{"compound": "Pd8SbTe2", "space_group": "No. 12", "method": "r2SCAN", "interband imaginary permittivity ε″ at 3 eV": 12, "interband imaginary permittivity ε″ at 5 eV": 5.7}
{"compound": "Cu2ScZn2", "space_group": "No. 11", "method": "r2SCAN", "interband imaginary permittivity ε″ at 0.5 eV": 63, "interband imaginary permittivity ε″ at 0.75 eV": 43, "interband imaginary permittivity ε″ at 1 eV": 30, "interband imaginary permittivity ε″ at 1.25 eV": 27, "interband imaginary permittivity ε″ at 1.5 eV": 25, "interband imaginary permittivity ε″ at 2 eV": 20}
{"compound": "Au2PdPt", "space_group": "No. 160", "method": "r2SCAN", "interband imaginary permittivity ε″ at 3 eV": 9.4, "interband imaginary permittivity ε″ at 5 eV": 5.2}
{"compound": "AuPt2Zn2", "space_group": "No. 127", "method": "r2SCAN", "interband imaginary permittivity ε″ at 3 eV": 9.1, "interband imaginary permittivity ε″ at 5 eV": 6.3}
{"compound": "Ir2MgTa2", "space_group": "No. 127", "method": "r2SCAN", "interband imaginary permittivity ε″ at 0.5 eV": 48, "interband imaginary permittivity ε″ at 0.75 eV": 39, "interband imaginary permittivity ε″ at 1 eV": 29, "interband imaginary permittivity ε″ at 1.25 eV": 27, "interband imaginary permittivity ε″ at 1.5 eV": 26, "interband imaginary permittivity ε″ at 2 eV": 24}
{"compound": "Zr6Ru5Zn", "space_group": "Immm", "method": "r2SCAN", "interband imaginary permittivity ε″ at 3 eV": 20, "interband imaginary permittivity ε″ at 5 eV": 14}
{"compound": "Ca2InIr2", "space_group": "No. 15", "method": "r2SCAN", "interband imaginary permittivity ε″ at 0.5 eV": 31, "interband imaginary permittivity ε″ at 0.75 eV": 24, "interband imaginary permittivity ε″ at 1 eV": 22, "interband imaginary permittivity ε″ at 1.25 eV": 20, "interband imaginary permittivity ε″ at 1.5 eV": 18, "interband imaginary permittivity ε″ at 2 eV": 16}
{"compound": "P2Ru3SiZr3", "space_group": "No. 189", "method": "r2SCAN", "interband imaginary permittivity ε″ at 0.5 eV": 36, "interband imaginary permittivity ε″ at 0.75 eV": 23, "interband imaginary permittivity ε″ at 1 eV": 18, "interband imaginary permittivity ε″ at 1.25 eV": 26, "interband imaginary permittivity ε″ at 1.5 eV": 22, "interband imaginary permittivity ε″ at 2 eV": 26}
{"compound": "InMg", "space_group": "No. 166", "method": "r2SCAN", "interband imaginary permittivity ε″ at 3 eV": 7.5, "interband imaginary permittivity ε″ at 5 eV": 1.3}
{"compound": "Ga2Ir3La3", "space_group": "No. 63", "method": "r2SCAN", "interband imaginary permittivity ε″ at 3 eV": 15, "interband imaginary permittivity ε″ at 5 eV": 7.9}
{"compound": "Ba2Ni3", "space_group": "P-3m1", "method": "r²SCAN+rVV10", "interband imaginary permittivity ε″ at 3 eV": 7.9, "interband imaginary permittivity ε″ at 5 eV": 3.3}
{"compound": "SrPtCuGe2", "space_group": "I-4m2", "method": "r2SCAN", "interband imaginary permittivity ε″ at 3 eV": 11, "interband imaginary permittivity ε″ at 5 eV": 6.8}
{"compound": "Ag7Cu2", "space_group": "No. 12", "method": "r2SCAN", "interband imaginary permittivity ε″ at 0.5 eV": 24, "interband imaginary permittivity ε″ at 0.75 eV": 8.2, "interband imaginary permittivity ε″ at 1 eV": 3.2, "interband imaginary permittivity ε″ at 1.25 eV": 1.6, "interband imaginary permittivity ε″ at 1.5 eV": 0.92, "interband imaginary permittivity ε″ at 2 eV": 1.2}
{"compound": "InSn2Y5", "space_group": "No. 140", "method": "r2SCAN", "interband imaginary permittivity ε″ at 3 eV": 8.6, "interband imaginary permittivity ε″ at 5 eV": 8.4}
{"compound": "Ca5In2Ga2", "space_group": "Cmce", "method": "r2SCAN", "interband imaginary permittivity ε″ at 0.5 eV": 70, "interband imaginary permittivity ε″ at 0.75 eV": 40, "interband imaginary permittivity ε″ at 1 eV": 26, "interband imaginary permittivity ε″ at 1.25 eV": 21, "interband imaginary permittivity ε″ at 1.5 eV": 15, "interband imaginary permittivity ε″ at 2 eV": 15}
{"compound": "GaRh6Ru", "space_group": "No. 123", "method": "r2SCAN", "interband imaginary permittivity ε″ at 3 eV": 19, "interband imaginary permittivity ε″ at 5 eV": 5.7}